Computed values

ZnBi$_{2}$ZrO$_{6}$ (R3)
functional: r²SCAN
lowest optical phonon at the zone centre (negative if imaginary): 75.70 cm⁻¹
mean electronic relative permittivity: 5.464
long-wavelength refractive index (mean over directions): 2.338
birefringence (extraordinary less ordinary index): -0.088

copper(I) tetracyanoborate (P$\bar{4}$3m), +2.4% biaxial strain parallel to (111), zero out-of-plane strain
functional: PET-OMAD-S (machine-learned potential)
energy relative to the unstrained cell: 7.571 meV/atom
mean in-plane stress, positive in tension: 3.130 GPa